Calculated properties

Compound; Space group; System; Functional; Remark; Spin-resolved residual resistivity for spin aligned with the starting magnetization [μΩ-cm]; Residual electrical resistivity of the down-spin subband alone (initial moments taken as spin up) [μΩ-cm]
NiAl; #221; Nb randomly substituted for Al, 6.1 per 100 lattice sites, i.e. 12% of the Al sublattice, ferromagnetic initialization, static lattice, directionally averaged; r2SCAN + Kubo-Greenwood on PBEsol geometries; "some moments ended antiparallel, which may not be the lowest order; this functional tends to overestimate metals' moments"; 150; 140
CoSi2; #225; Co randomly substituted for Si, 12.1 per 100 lattice sites, i.e. 18% of the Si sublattice, ferromagnetic initialization, static lattice, directionally averaged; PBEsol + Kubo-Greenwood; -; 270; 490
Al2Ti; #65; disorder due to antisite defects, Bragg–Williams S = 0.74 (1 perfect order, 0 complete disorder), ferromagnetic initial moments, no thermal vibrations, orientationally averaged; LDA + Kubo-Greenwood on PBEsol geometries; "not checked against measurements; relaxed without spin"; 290; 290
RuAl; #221; disorder due to antisite defects, Bragg–Williams S = 0.51 (1 perfect order, 0 complete disorder), ferromagnetic initial moments, no thermal vibrations, orientationally averaged; PBEsol + Kubo-Greenwood; "not checked against measurements; relaxed without spin"; 460; 450